Q: What does DFT (LDA) give for InAlP₂(100) surface (space group #115) (d_slab = 18.0 Å)?
A: The electron affinity χ is 4.43 eV.

Task: estimate the DFT-PBE result for a neutral missing P atom in InBPSb (space group #160) (28-atom simulation cell, with respect to the elemental phases).
Answer: defect formation energy 1.71 eV

Task: estimate the PET-OMat-S (machine-learned potential) result for Zn substituting for Ir in ThIr (space group Cmcm) (1 in 12).
Answer: energy of substitution 1.43 eV

Task: estimate the r2SCAN+D3(BJ) result for the (11-20) surface of KYS2 (space group R-3m) (10.1 Å film).
Answer: electron affinity χ 2.26 eV